Tl2PtCl4 (P4/mmm)
functional: HSE06
calculated direct band gap: 3.32 eV